r²SCAN predicts that tetragonal Ga3Li3Ge (P-4m2, tetragonal) has a volumetric mass density of 4.47 g/cc, an energy above the convex hull of competing phases of 37 meV per atom, a cohesive energy of 2.77 eV/atom and a density of states at the Fermi energy of 0.06 per eV per atom. Experimentally, PbSeO3 (P21/m) has a density of 7 g/cm³ (monoclinic, 298 K). r2SCAN+rVV10 gives molybdomenite (PbSeO3) a volumetric mass density of 7.14 g/cc, an energy above the convex hull of competing phases of -63 meV per atom and a cohesive energy of 4.03 eV/atom. r²SCAN predicts that cubic Al5Bi3O12 (Ia-3d, cubic) has a volumetric mass density of 6.86 g/cc, an energy above the convex hull of competing phases of 59 meV per atom and a cohesive energy of 5.46 eV/atom. r2SCAN+rVV10 gives Rb5HoO4 (Pmmn) a volumetric mass density of 4.46 g/cc and an energy above the convex hull of competing phases of 27 meV per atom. Experiment gives Na2Ta4O11 (natrotantite, R-3c) a density of 7.706 g/cm³ (calculated from X-ray cell). r2SCAN+U gives Na2Ta4O11 (R-3c) (no spin) a volumetric mass density of 7.69 g/cc. r2SCAN+rVV10 predicts that trigonal Ta4CoMg6LiO18 (P3, trigonal) has a volumetric mass density of 6.52 g/cc, an energy above the convex hull of competing phases of 45 meV per atom and a cohesive energy of 6.33 eV/atom. PBEsol predicts that orthorhombic Ag3MgCa3 (Cmcm, orthorhombic) has a volumetric mass density of 4.39 g/cc, an energy above the convex hull of competing phases of 13 meV per atom and a density of states at the Fermi energy of 0.58 per eV per atom. Experiment gives Mg3P2 (cubic, anti-Mn2O3 type, Ia-3) a density of 2.06 g/cm³. r²SCAN predicts that cubic Mg3P2 (Pn-3m, cubic) has a volumetric mass density of 2.09 g/cc, an energy above the convex hull of competing phases of 197 meV per atom and a cohesive energy of 3.01 eV/atom. r2SCAN+U predicts that Ni3O4 (C2/m) has a volumetric mass density of 5.83 g/cc, an energy above the convex hull of competing phases of 56 meV per atom and a density of states at the Fermi energy of 0.12 per eV per atom. r²SCAN gives Li2ScTiB6 (P2/m) a volumetric mass density of 2.87 g/cc, an energy above the convex hull of competing phases of 68 meV per atom, a cohesive energy of 5.53 eV/atom and a density of states at the Fermi energy of 0.21 per eV per atom. r²SCAN predicts that hexagonal AlZn2Ag (P-6m2, hexagonal) has a volumetric mass density of 7.08 g/cc, a cohesive energy of 2.34 eV/atom and a density of states at the Fermi energy of 0.232 per eV per atom. In experiments on HgPo (halite type, Fm-3m), the density is 11.1 g/cm³. r2SCAN+rVV10 predicts that orthorhombic HgPo (Pnnm, orthorhombic) has a volumetric mass density of 9.58 g/cc, an energy above the convex hull of competing phases of 15 meV per atom, a cohesive energy of 1.63 eV/atom and a density of states at the Fermi energy of 0.02 per eV per atom. PBEsol gives Ta3Ru2 (R-3m) a volumetric mass density of 15.64 g/cc, an energy above the convex hull of competing phases of 33 meV per atom and a density of states at the Fermi energy of 0.81 per eV per atom. r2SCAN+rVV10 gives alpha-Bi2O2(SeO3) (Aem2) a volumetric mass density of 7.61 g/cc, an energy above the convex hull of competing phases of -52 meV per atom and a cohesive energy of 4.01 eV/atom. r2SCAN+rVV10 predicts that rhombohedral AgSbTe3 (R-3m, rhombohedral) has a volumetric mass density of 7.11 g/cc, an energy above the convex hull of competing phases of 72 meV per atom, a cohesive energy of 2.71 eV/atom and a density of states at the Fermi energy of 0.46 per eV per atom. r²SCAN gives cubic IrMgBa2O6 (Fm-3m, cubic) a volumetric mass density of 7.39 g/cc, an energy above the convex hull of competing phases of -65 meV per atom and a cohesive energy of 5.31 eV/atom. r2SCAN+U predicts that tetragonal VBO4 (I-4, tetragonal) has a volumetric mass density of 2.50 g/cc. r2SCAN+rVV10 gives NaGaTe2 (I-42d) a volumetric mass density of 4.39 g/cc and a cohesive energy of 2.98 eV/atom. r2SCAN+rVV10 predicts that monoclinic Sn7PbO16 (P2, monoclinic) has a volumetric mass density of 7.47 g/cc, an energy above the convex hull of competing phases of 16 meV per atom and a cohesive energy of 4.86 eV/atom. r2SCAN+rVV10 gives rhombohedral Sn2Li2Te3 (R-3m, rhombohedral) a volumetric mass density of 5.33 g/cc, an energy above the convex hull of competing phases of 43 meV per atom and a cohesive energy of 3.15 eV/atom. Experimentally, PdTe (P63/mmc) has a density of 9.18 g/cm³ (kotulskite, nickeline type) and a cohesive energy of 626 kJ/mol (heats of formation). r²SCAN gives kotulskite (PdTe) (P63/mmc, hexagonal) a volumetric mass density of 8.94 g/cc, an energy above the convex hull of competing phases of 23 meV per atom, a cohesive energy of 3.53 eV/atom and a density of states at the Fermi energy of 0.53 per eV per atom. Measurements on LiBO2 (P21/c) find a density of 2.18 g/cm³. r²SCAN gives tetragonal LiBO2 (P-4m2, tetragonal) a volumetric mass density of 2.94 g/cc and a cohesive energy of 5.76 eV/atom. PBEsol predicts that tetragonal SnPd4Sc2Ge (P4/mmm, tetragonal) has a volumetric mass density of 8.96 g/cc, an energy above the convex hull of competing phases of 34 meV per atom and a density of states at the Fermi energy of 0.44 per eV per atom. PBEsol predicts that tetragonal ReZr2CN (P4/nmm, tetragonal) has a volumetric mass density of 10.29 g/cc, an energy above the convex hull of competing phases of -16 meV per atom and a density of states at the Fermi energy of 0.22 per eV per atom. Experiment gives Al3Mg3N5 (hexagonal) a density of 3.05 g/cm³. r²SCAN predicts that rhombohedral Al3Mg3N5 (R3m, rhombohedral) has a volumetric mass density of 3.02 g/cc, an energy above the convex hull of competing phases of 70 meV per atom and a cohesive energy of 4.86 eV/atom. r²SCAN gives W3NiZn2C (Fd-3m) a volumetric mass density of 14.26 g/cc, an energy above the convex hull of competing phases of 137 meV per atom, a cohesive energy of 5.60 eV/atom and a density of states at the Fermi energy of 0.64 per eV per atom. r2SCAN+rVV10 predicts that rhombohedral ZrScAsTe (R3m, rhombohedral) has a volumetric mass density of 6.33 g/cc, an energy above the convex hull of competing phases of 4 meV per atom, a cohesive energy of 5.34 eV/atom and a density of states at the Fermi energy of 0.06 per eV per atom. Experimentally, MnF3 (C2/c) has a cohesive energy of 4.12 eV per atom (heats of formation). Experimentally, MnF3 (triclinic, distorted rhombohedral, P-1) has a density of 3.66 g/cm³ (powder, X-ray diffraction). r²SCAN gives rhombohedral MnF3 (R-3c, rhombohedral) a volumetric mass density of 3.44 g/cc, an energy above the convex hull of competing phases of -82 meV per atom and a cohesive energy of 4.31 eV/atom. PBEsol gives orthorhombic Ta4CaBaNa2O12 (Immm, orthorhombic) a volumetric mass density of 7.65 g/cc and a density of states at the Fermi energy of 0.18 per eV per atom. r²SCAN gives monoclinic NbTa3Tl2O11 (C2/c, monoclinic) a volumetric mass density of 9.38 g/cc, an energy above the convex hull of competing phases of 9 meV per atom and a cohesive energy of 6.55 eV/atom. r²SCAN gives orthorhombic In2LiGeSb (I212121, orthorhombic) (no spin) a volumetric mass density of 5.34 g/cc, a cohesive energy of 2.83 eV/atom and a density of states at the Fermi energy of 0.001 per eV per atom. r²SCAN gives triclinic WCu2O4 (P-1, triclinic) a volumetric mass density of 7.10 g/cc, an energy above the convex hull of competing phases of 54 meV per atom and a cohesive energy of 5.36 eV/atom.